Calculated properties

Compound & System & Functional & Remark & Result \\
\hline
clean (110) facet of W & reaction WOCl4 → WOCl3* + Cl* at a full inhibitor layer of aniline (bound by aniline → C6H6N* + ½ H2; 2.7 per nm²), less one molecule per cell,, lateral cell area: 1.48 nm² & optB88-vdW//r2SCAN+rVV10 & not checked against measurements & energy change of reaction from isolated reactants to adsorbed products -4.56 eV \\
hydroxylated m-HfO2(-111) (2.3 terminal OH/nm², 2.3 bridging OH/nm²) & reaction Mo(CO)6 → MoC6O6* (in which the surface's O-H bond parts), 1.31 nm² supercell, gas pressure 10 Pa & transition-state theory on rev-vdW-DF2//r2SCAN+rVV10 & this method missed its lab check on sticking probabilities; the product can fall back, so it assumes a further step that takes 1 s & log10(net TOF / s⁻¹) at 150 °C, without competing reactions -7.5; log10(net TOF / s⁻¹) at 250 °C, without competing reactions -9.0; log10(net TOF / s⁻¹) at 350 °C, without competing reactions -9.9; log10(net TOF / s⁻¹) at 450 °C, without competing reactions -10.6 \\
bare TiN(100) & reaction TiBr4 → TiBr3* + Br* at a full inhibitor layer of aniline (bound by aniline → C6H6N* + ½ H2; 4.5 per nm²), less one molecule per cell,, 1.78 nm² cell & optB88-vdW//r2SCAN+rVV10 & not checked against measurements; from a constrained structure, not a true saddle; the top may be a constrained point on the way into the layer & saddle-point energy relative to the isolated reactants -0.28 eV; ΔETS = ETS(with inhibitor) − ETS(without inhibitor), best site on each surface 2.71 eV \\
SiOCH, modeled as methylated amorphous SiO2 with 2.8 Si-CH3 and 1.4 OH per nm² & reaction O-H* + Ru(acac)2(CO)2 → O-Ru(acac)(CO)2* + Hacac (Ru(acac)2(CO)2 = bis(acetylacetonato)dicarbonylruthenium) at a full inhibitor layer of acetic acid (bound by AcOH + OH* → C2H3O2* + H2O; 0.7 per nm²), 1.45 nm² supercell, gas pressure 10 Pa & transition-state theory on ωB97M-V//r2SCAN+rVV10 & not checked against measurements; crowded by its periodic images; from a constrained structure, not a true saddle; one patch of a glass that a learned potential made; the slab may have a lower form; the top may be a constrained point on the way into the layer; with estimated vibrations & log10(net TOF / s⁻¹) at 150 °C, without competing reactions -14.4; log10(net TOF / s⁻¹) at 250 °C, without competing reactions -12.1; log10(net TOF / s⁻¹) at 350 °C, without competing reactions -10.7 \\
clean (0001) facet of Ru & tetrakis(dimethylamido)hafnium adsorbed on a full inhibitor layer of diethyl disulfide (bound by Et2S2 → 2 C2H5S*; 2.5 per nm²), lateral cell area: 1.57 nm² & optB88-vdW//r2SCAN+rVV10 & not checked against measurements & molecular adsorption energy (negative if bound) -0.88 eV \\